interstitial H in amorphous In-Zn oxide (In:Zn = 5:1) by HSE06 (remark: a learned potential made the glass; probably too shallow; leaves out levels buried in the valence band) -> inter-site standard deviation of the occupied Kohn-Sham eigenvalue of H, charge -1 0.15 eV
Al2O3 on the As-terminated In0.5Ga0.5As(001) surface, As dangling bond (backed by one Al, one Ga and one In) (charge -1; 0.8 Å into the In0.5Ga0.5As from the interface; nearest its centre are As at 0.0 Å, Ga at 2.5 Å and Al at 2.5 Å) in a stack by PBEsol on HSE06 geometries (remark: atoms' shifts narrowly missed their lab check; one small model of the interface; the alloy is an ordered stand-in) -> defect-induced initial-state As 3d core-level shift for one atom 4.0 Å from the defect center -0.22 eV, defect-induced initial-state Al 2p core-level shift for one atom 4.0 Å from the defect center -0.18 eV, defect-induced initial-state Al 2p core-level shift for one atom 4.1 Å from the defect center -0.18 eV, defect-induced initial-state O 1s core-level shift for one atom 4.1 Å from the defect center -0.26 eV, defect-induced initial-state As 3d core-level shift for one atom 4.1 Å from the defect center -0.25 eV
rock salt GaN with Lu on 16.7% of the cation sites, stress-free, one quasi-random Ga40Lu8N48 cell by r2SCAN+rVV10 -> effective coordination number of Ga 5.8, mean bond distance of Ga to its bonded neighbours 2.128 angstrom, effective coordination number of Lu 5.9, mean bond distance of Lu to its bonded neighbours 2.256 angstrom, effective coordination number of N 5.8, mean bond distance of N to its bonded neighbours 2.144 angstrom
hexagonal GaN, complex formed by a Ga vacancy and an As atom occupying a N lattice site, net spin 0 μB at charge -1 and 1 μB at charge -2 by DD-r2SCAN (remark: the same atoms are lower as another defect; one charge is never the lowest (negative U)) -> ΔQ (-1/-2) 2.31 amu^½ Å, max. atomic displacement, -1/-2 0.18 angstrom
TiAl (No. 123), slip by 1/2[1-10] on the (111) plane, under 2% tensile biaxial strain in the plane by RPBE on r2SCAN geometries (remark: not checked against measurements; the true top may lie between two points) -> unstable stacking energy, atoms relaxed laterally as well as along the fault normal 467 mJ/m²
the Σ13 (431)[-111] symmetric tilt grain boundary in bcc Fe by RPBE (remark: not checked against measurements; the boundary has opposed moments; the cleaved cell has opposed moments) -> W_sep 3.28 J/m²
two-atom system of uncharged Pd and Ir in free space, lowest electronic state found, classical scattering by the repulsive part of the potential, by centre-of-mass energy by scalar-relativistic PBE0 (remark: not checked against measurements) -> σ_m at 100 eV 5.07 Å², σ_m at 300 eV 3.39 Å², σ_m at 1000 eV 2.02 Å², σ_m at 3000 eV 1.15 Å²
gas-phase dissociation GeH2(OMe2) → GeH(OMe2) + H by r2SCAN-D4//ωB97X-D3(BJ) (remark: not checked against measurements) -> bond dissociation energy (BDE) at 0 K 2.93 eV
amorphous SiO2 with an areal OH density of 4.1 groups/nm², reaction O-H* + O-HfI3* → (O)2HfI2* + HI (later ligand exchange; following O-H* + HfI4 → O-HfI3* + HI; the grafted Hf is bonded to one O and one OH of the surface), 1.45 nm² cell by r2SCAN+rVV10 (remark: not checked against measurements; one patch of a glass that a learned potential made) -> E_rxn to fully separated products 0.67 eV, reaction energy to the separated products at the best site found 0.60 eV, reaction energy to the adsorbed products, before desorption 0.24 eV, energy needed to release the adsorbed product into the gas phase 0.44 eV
wurtzite AlN with La on 4.17% of the cation sites, stress-free, one quasi-random Al46La2N48 cell, uniform polarization reversal through the layered hexagonal structure by r2SCAN (remark: not checked against measurements) -> barrier height for polarization switching 276.7 meV per formula unit, end-point energy difference of the switching path (final minus initial) at fixed dopant arrangement 0.0 meV per formula unit, P_sp (half the switching charge along c) 131.4 μC/cm2
electron-induced dipolar dissociation of gaseous VO2(OH) into O⁻ and VO(OH)⁺ by B2GP-PLYP-D3(BJ)//ωB97X-D3(BJ) (remark: not checked against measurements) -> minimum energy thermochemically required for the reaction at 0 K 12.76 eV
unsupported 2-cation-layer HfO2 (111) slab cleaved from the monoclinic P21/c phase, with 4 × (O replaced by 2 F) on each face per 49 Å² cell by r2SCAN+rVV10 (remark: not checked against measurements; it may have no barrier to the lower form; only metastable; the k-mesh can miss a band edge) -> ionization energy averaged over both surfaces 10.35 eV, depth of the conduction band minimum below the vacuum level, averaged over both faces 4.88 eV, calculated E_gap (counting any surface states) 5.47 eV
splitting of chemisorbed C2H5 into adsorbed CH3CH and a hydrogen adatom on Al-terminated Al3Ti(110) by harmonic transition-state theory on RPBE//rev-vdW-DF2 -> log10(k_f/s⁻¹) at 200 °C -0.8, log10(k_f/s⁻¹) at 300 °C 1.5, log10(k_f/s⁻¹) at 400 °C 3.1, log10(k_rev/s⁻¹) at 300 °C, per site at unit coverages 6.2
BH2N(CH3)2(ads) → N(CH3)2(ads) + BH2(ads) on W(110) by RPBE//rev-vdW-DF2 (remark: the barrier may be too low, as DFT didn't follow the whole path) -> intrinsic activation energy of the surface step, from the adsorbed reactant 1.09 eV, E_TS − E(gas-phase reactant) -0.50 eV
the reaction CHCHC(C)O* → CCHC(C)O* + H* on Mo(321) by rev-vdW-DF2 (remark: this method missed its lab check) -> intrinsic activation energy of the surface step, from the adsorbed reactant 0.52 eV
anation of [SnF5(H2O)]⁻ by F⁻ to [SnF6]²⁻ in aqueous media (leaving group H2O) by r2SCAN-D4/SMD//B3LYP-D4 with 12 explicit outer waters (remark: the same calculation in ωB97M-V/SMD missed its lab check; the method's mean absolute error on like measurements is 1.9 log units) -> decadic logarithm of the complexation constant at 25 °C -0.9
dicobalt hexacarbonyl tert-butylacetylene adsorbed on Si(111), with one H on each top Si atom, coverage 0.87 per nm², intact by rev-vdW-DF2//r2SCAN+rVV10 (remark: not checked against measurements) -> adsorption energy, defined as E(adsorbate/surface) − E(surface) − E(free adsorbate) -0.65 eV
gaseous Rh(NMe2)3⁺, doublet, cation of: tris(dimethylamido)rhodium by B2GP-PLYP-D3(BJ)//ωB97X-D3(BJ) (remark: a structure keeps a stray imaginary mode) -> change in electronic energy from doublet to quartet 1.25 eV
gaseous V(NH2)3, name: triamidovanadium by ωB97M-V without VV10//ωB97X-D3(BJ) -> dipole moment 0.53 D
amorphous In-Ga-Zn-O (In:Ga:Zn = 2:1:1), O atom (bonded to 2 In and 1 Ga at 1.83 to 2.16 Å) (the lower in coupling of 2 such), defect-free, quenched sample 5 by r2SCAN with semicore states (remark: such values missed their lab check; a learned potential made the glass) -> ¹⁷O quadrupole coupling constant (C_Q) 5.05 MHz
gas-phase dissociative ionization e⁻ + PhCF3 → C7H5F2⁺ (SMILES F[C](F)c1ccccc1) + F + 2 e⁻, parent molecule: trifluoromethylbenzene by r2SCAN-D4//ωB97X-D3(BJ) -> minimum energy thermochemically required for the reaction at 0 K 11.82 eV
electron-impact cracking of InHI gas to InI⁺ + H + 2e⁻ by CCSD(T)//ωB97X-D3(BJ) (remark: not checked against measurements) -> minimum energy thermochemically required for the reaction at 0 K 9.60 eV
Rh3In2S2 shandite, r2SCAN structure by r2SCAN+SOC + Boltzmann transport with a constant mean free path (remark: not checked against measurements) -> three-axis average of the transverse orbital MR at a field-mean free path product of 100 T nm 0.38 %, three-axis average of the transverse orbital MR at a field-mean free path product of 1000 T nm 16 %, orbital Δρ/ρ (B ∥ I, three-axis average, Bℓ = 100 T nm) 0.23 %, orbital Δρ/ρ (B ∥ I, three-axis average, Bℓ = 1000 T nm) 9.3 %
the reaction BO* → B* + O* on Al/Ir-terminated IrAl(110) by harmonic transition-state theory on optB88-vdW//rev-vdW-DF2 (remark: the same calculation in rev-vdW-DF2 missed its lab check on barriers) -> log10(k_f/s⁻¹) at 200 °C -6.5, log10(k_f/s⁻¹) at 300 °C -3.1, log10(k_f/s⁻¹) at 400 °C -0.8, log10(k_rev/s⁻¹) at 300 °C, per site at unit coverages 5.6
bare (0001)-oriented ruthenium surface, surface Ru atom (bonded to 9 Ru, and to Cl of the adsorbate; level with the adsorbate-free surface's top heavy atom; one of 4 alike) beside the adsorbed product of the step WCl5 → WCl4* + Cl*, coverage 0.99 per nm² by RPBE ΔSCF on r2SCAN+rVV10 geometries (remark: its lab check passed, but had no case like this; the product may have lower forms) -> Fermi-referenced Ru 3d5/2 XPS binding energy calibrated to a single measured peak 279.74 eV, Ru 3d5/2 CLS relative to the substrate component -0.26 eV
beta-Si3N4, complex formed by a Ge atom occupying a Si lattice site and a C atom occupying a Si lattice site, charge +1, C1 symmetry, local vibrational mode: the 2nd highest of 2 by r2SCAN -> fraction of the mode's kinetic energy localized on the defect's C atom 0.63, fraction of the mode's kinetic energy on one N atom 1.39 Å from the defect C atom 0.11, fraction of the mode's kinetic energy on one N atom 1.40 Å from the defect C atom 0.10, fraction of the mode's kinetic energy on one N atom 1.38 Å from the defect C atom 0.04, angle between the c axis and the displacement of the defect C atom 7 °
the gas-phase dissociation W(C2H4)(CO)4 → W(CO)4 + C2H4 by PBE0-D3(BJ)//ωB97X-D3(BJ) (remark: not checked against measurements) -> bond dissociation energy (BDE) at 0 K 1.81 eV
Sr single atom on pristine 1H-phase NbS2 monolayer, free-standing, at the transition state for passing through by rev-vdW-DF2 -> vertical distance from the sheet midplane 0.55 angstrom, Q_B(Sr) 1.35 e, μ_Sr (Hirshfeld) 0.00 μB, total spin moment of the cell 0 μB, minimum Sr–S separation 2.67 angstrom, minimum Sr–Nb separation 3.21 angstrom
the aqueous conversion of [Zn(HO2)(H2O)5]⁺ (octahedral, singlet, ligand bound by 1 O, protonated at O) to [Zn(HO2)(H2O)4]⁺ (trigonal bipyramidal, singlet, ligand bound by 1 O, protonated at O), balanced by liquid water; ligand, in any protonation state: peroxide by LC-ωPBE-D3(BJ)/SMD//B3LYP-D4 with no outer waters (remark: not checked against measurements) -> standard Gibbs energy change (ΔG°, 25 °C) -5.4 kJ mol⁻¹
α-Al2O3 (R-3c), In on Al's site, charge +1, spin 1/2, about C1 symmetry by PBEsol on HSE06 geometries -> total aluminum spin population -0.01 electrons, total indium spin population 0.01 electrons, total oxygen spin population 1.00 electrons
amorphous In-Ga-Zn-O (In:Ga:Zn = 1:1:2), O atom (bonded to 1 In and 3 Zn; 3.68 Å from the defect) at an O vacancy (charge +2; the missing O was bonded to 1 In, 1 Ga and 2 Zn; nearest metals Zn at 1.8 Å, In at 2.3 Å, Zn at 2.5 Å, Zn at 3.0 Å and Ga at 3.1 Å) by r2SCAN (remark: such values missed their lab check; a learned potential made the glass; includes a lasting rearrangement of the glass) -> ¹⁷O quadrupole coupling constant (C_Q) 2.24 MHz, EFG tensor asymmetry 0.46
Cu (Fm-3m), Mn-H pair (Mn on Cu's site and interstitial H), 108-site supercell, 4.01 Å apart, sharing 1 host neighbour, H beside 6 Cu by r2SCAN -> μ(Mn) 3.92 μB, μ(H) 0.00 μB